First-principles data

| Formula | Symmetry | Theory | Result |
|---|---|---|---|
| Rb2KZn2F7 | I4/mmm | r²SCAN | electrons per atom (filled shells, Rb 4p) 6.0; band centre from the valence band top (filled shells, Rb 4p) -8.22 eV; electrons per atom (filled shells, K 3p) 6.0; band centre from the valence band top (filled shells, K 3p) -10.58 eV; electrons per atom (filled shells, Zn 3d) 10; band centre from the valence band top (filled shells, Zn 3d) -3.20 eV |
| SrPdZn | P63/mmc | r²SCAN | interband ε2 (0.5 eV) 42; interband ε2 (0.75 eV) 19; interband ε2 (1 eV) 8.0; interband ε2 (1.25 eV) 12; interband ε2 (1.5 eV) 16; interband ε2 (2 eV) 11 |
| Ca2NiZn7 | P-4m2 | r²SCAN | electrons per atom (filled shells, Ni 3d) 9.1; band centre from the Fermi level (filled shells, Ni 3d) -1.47 eV; electrons per atom (filled shells, Zn 3d) 10; band centre from the Fermi level (filled shells, Zn 3d) -7.49 eV |
| NiRhAl2 | P4/mmm | r²SCAN | nearest neighbours (Ni–Al) 2.54 Å; nearest neighbours (Rh–Al) 2.54 Å |